Simulation summary

formula & space group & functional & result \\
\hline
Hf3Au4Si2 & P-62m & DFT-r2SCAN & states at the Fermi level 0.33 per eV per atom \\
Ba2RhPtGa & P4/nmm & DFT-r2SCAN & plasma frequency 2.22 eV; rms Fermi velocity 3.17 ×10⁵ m/s; resistivity times mean free path 39.9 ×10⁻¹⁶ Ω m²; lowest plasma frequency 1.18 eV; highest plasma frequency 2.58 eV; resistivity times mean free path along best axis 32.9 ×10⁻¹⁶ Ω m² \\
Zn$_{3}$B$_{7}$O$_{13}$Cl boracite & - & DFT-r2SCAN & shear modulus 96.2 GPa; Young's modulus 238 GPa; Poisson ratio 0.24; density 3.88 g/cm³; hydrostatic bulk modulus 151 GPa; universal anisotropy index 0.07 \\
YMg$_{2}$Rh$_{2}$ & P4/mbm & DFT-r2SCAN & wavelength (dip in reflectance) 730 nm; reflectance (dip in reflectance) 48 % \\